compound	symmetry	system	method	remark	surface energy [J/m2]
Pd2Sr2Ba(100) surface	Cmc2_1	slab thickness = 6.7 Å	LDA	doubtful: it includes the strain energy of another functional's geometry	0.86
IrBaAs2(100) surface	Cmcm	slab thickness = 11.5 Å	GGA-PBEsol	-	0.91
Al2GaPSb2(100) surface	Imm2	slab thickness = 10.5 Å	HSE06	-	0.61
ZnTlLiSe2(110) surface	C2/m	slab thickness = 11.6 Å	SG4	doubtful: it includes the strain energy of another functional's geometry	0.41
Nb2Co7	C2/m	(001) surface, 5.8 Å film	HSE06	doubtful: it includes the strain energy of another functional's geometry	2.16
Ga2In3As4Sb(010) surface	Cm	slab thickness = 4.2 Å	r2SCAN+SOC	doubtful: it includes the strain energy of another functional's geometry	0.46
PtPdSi2	Pmc21	(010) surface, 12.0 Å film	PET-MAD-S 1.6 (machine-learned potential)	-	2.01
uranium diarsenide(100) surface	P4/nmm	slab thickness = 9.8 Å	GGA-PBEsol	-	1.52